DFT results

formula & space group & system & functional & remark & result \\
\hline
TmVO4 & I41/a & Si on V's site & r2SCAN, against HSE06's band edges & 4f levels left out & defect's deepest level, from the nearer band edge 1.21 eV; defect's acceptor level, above the valence-band top 1.21 eV; defect's classical barrier to capture 0.89 eV \\
hexagonal Li3 Mg2 Sb1 Te2 & P6_3mc, no. 186 & point defect H_i & r2SCAN, against HSE06's band edges & - & defect's deepest level, from the nearer band edge 1.09 eV; defect's donor level, below the conduction-band bottom 1.40 eV; defect's acceptor level, above the valence-band top 1.09 eV \\